Simulation summary

Within HSE06, CaGeAs in Cmcm is found to have a calculated band gap of 0.00 eV.
Within DD-r2SCANH with spin-orbit coupling, lithium hafnate in C2/c is found to have a calculated band gap of 7.31 eV.
Within HSE06, Ba2AgO3 in Pbcm is found to have a calculated band gap of 1.98 eV.
Within HSE06, MgTiSnO₂(AsO₄)₂ in P-1 is found to have a calculated band gap of 4.75 eV.
Sr4GeS2 in I41/amd was studied in HSE06, where its calculated band gap equals 0.87 eV.
Within HSE06, Zn₃B₂N₄ in R-3m is found to have a calculated band gap of 2.96 eV.
Within HSE06, As2O5 in C2/c is found to have a calculated band gap of 3.94 eV.
Within DD-r2SCANH, Al₃Si₃₃BC₃₆ in Cm is found to have a calculated band gap of 3.27 eV.